Computed values

Crystal  System  Functional  Remark  Result
a free-standing (-111) film of 6 cation layers cut from monoclinic (P21/c) Hf0.5Zr0.5O2  Hf and Zr in alternate planes, with 2 H2O taken up on each face, doped with 2 Gd for Hf and 1 O vacancy per 44 Å² cell, dopants in the outermost cation layer at the face with the higher vacuum level before doping  LDA on r2SCAN+rVV10 geometries  not checked against measurements  solution energy with chemical potentials set by bixbyite-type Gd2O3 and m-HfO2 -0.284 eV per Gd
a free-standing (-111) film of 6 cation layers cut from monoclinic (P21/c) HfO2  with 2 H2O taken up on each face, doped with 2 Gd for Hf and 1 O vacancy per 44 Å² cell, dopants in the second cation layer  r2SCAN+rVV10  not checked against measurements  solution energy with chemical potentials set by bixbyite-type Gd2O3 and m-HfO2 0.539 eV per Gd
free-standing (111) slab of monoclinic (P21/c) ZrO2 with 6 cation layers  unpassivated, 49 Å² cell containing 2 Gd_Zr and 1 oxygen vacancy, dopants in the second cation layer from the surface  r2SCAN on r2SCAN+rVV10 geometries  not checked against measurements  solution energy with chemical potentials set by bixbyite-type Gd2O3 and m-ZrO2 0.053 eV per Gd; change in vacuum-level discontinuity on dopant incorporation (surface near the dopants minus remote surface) -0.73 eV